DFT (r2SCAN) run on wurtzite AlN co-doped with Ca (16.7% of cation sites) and Hf (16.7% of cation sites), (0001) growth plane, -1% biaxial strain, disorder represented by a single quasi-random Al32Ca8Hf8N48 supercell (remark: not checked against measurements) finished: unit-cell dimension a = 3.269 Å, lattice parameter c = 5.206 Å
DFT (r2SCAN) run on amorphous oxide of Ga and Zn in the atomic ratio 1:2, O atom (bonded to 4 Zn; 3.19 Å from the defect) at interstitial H (charge +1; as a hydroxyl; nearest metals Zn at 2.5 Å, Zn at 2.7 Å, Zn at 2.8 Å, Ga at 2.8 Å and Ga at 3.1 Å) (remark: such values missed their lab check; a learned potential made the glass; includes a lasting rearrangement of the glass) finished: C_Q(¹⁷O) = 2.71 MHz, electric field gradient asymmetry parameter = 0.42
r²SCAN-D4//ωB97X-D3(BJ) run on vapor-phase ligand metathesis of SiCl(CH3)3 with BH3 giving SiHCl(CH3)2 and BH2CH3 (remark: not checked against measurements) finished: ΔH of reaction at 298 K = -6.2 kJ mol⁻¹
PBEsol on r²SCAN geometries run on initially bare Si(100), with buckled dimers (p(2×2)), then modified (added F: 6.8 per nm²), recoil ejection of SiF from the surface, kick along the outward normal to the group SiF as a whole, which has 3 Si-Si bonds to the surface and whose Si lies 1.51 Å below the highest atom, 1.18 nm² cell at 0 K (remark: the same calculation in r2SCAN missed its lab check on differences between elements' cohesive energies) finished: unrelaxed removal energy of neutral SiF (all atoms fixed) = 6.13 eV
ωB97M-V//ωB97X-D3(BJ) run on NiO⁺ → Ni⁺ + O in the gas phase (remark: not checked against measurements; unsure, as CCSD(T) disagrees; the double hybrid and the other functionals disagree) finished: dissociation energy D_0 = 2.07 eV
r²SCAN+rVV10 run on standard-density a-SiO2 network prepared by the bond-switch technique, reaction Si-O + HF → Si-F + H-O of one molecule with one Si-O bond, a single typical 1.61 Å bond between the attacked Si (bound to 4 O) and the leaving O (bound to 2 Si, bond angle 141°) (remark: this method missed its lab check on reaction energies; the glass is a bond-switching model) finished: reaction Gibbs energy at 25 °C and 1 bar partial pressure of each gas = 0.63 eV, reaction Gibbs energy at 400 °C and 1 bar partial pressure of each gas = 1.19 eV, reaction Gibbs energy at 900 °C and 1 bar partial pressure of each gas = 1.89 eV
harmonic transition-state theory on r²SCAN+rVV10//rev-vdW-DF2 run on reaction Ta((CH3)3CN)(N(CH3)2)* → Ta(N(CH3)2)* + (CH3)3CN* on Al-terminated Al3Ta(110) (remark: the same calculation in rev-vdW-DF2 missed its lab check on barriers) finished: log10(k_f/s⁻¹) at 200 °C = -6.7, log10(k_f/s⁻¹) at 300 °C = -3.3, log10(k_f/s⁻¹) at 400 °C = -0.8, log10 of the reverse rate coefficient in s⁻¹ per surface site at 300 °C, for unit coverages of the reacting species = 5.4
rev-vdW-DF2 run on the reaction Al(C2H5)3* + TiCpCl3* → Al(C2H5)3Cl* + TiCpCl2* on Al-terminated γ-TiAl(110) (remark: this method missed its lab check; only an estimate, as no saddle converged) finished: activation barrier from reactants adsorbed at infinite separation = 0.29 eV
ωB97M-V//ωB97X-D3(BJ) run on gaseous WCl5(OMe2)⁻, triplet, anion of: pentachloro(dimethyl ether)tungsten (remark: the singlet is spin-contaminated, so the true gap is probably about twice this) finished: triplet-to-singlet electronic energy change = 0.33 eV
DFT (r2SCAN) run on one Al atom dissolved in the fluorosilicate dielectric (SiOF) with 7% F, averaged over the lowest-energy site in each cell (remark: not checked against measurements; the glass is a bond-switching model) finished: (+3/+1) level relative to the valence band maximum = 1.77 eV, (+1/0) level relative to the valence band maximum = 4.00 eV
detailed balance with unit sticking on rev-vdW-DF2 run on SiClI3 adsorbed on Si-terminated Mo5Si3(110) (remark: this method missed its lab check on binding energies; some starts fell apart, so it may be short-lived) finished: log10(k_des/s⁻¹) at 200 °C = -8.4, log10(k_des/s⁻¹) at 300 °C = -3.9, log10(k_des/s⁻¹) at 400 °C = -0.8
DFT (PBEsol) run on rock salt GaN with compensating vacancies on 2.08% of the cation sites and compensating vacancies on 2.08% of the N sites, relaxed lattice, Ga47N47 simulation cell finished: unit-cell dimension a = 4.233 Å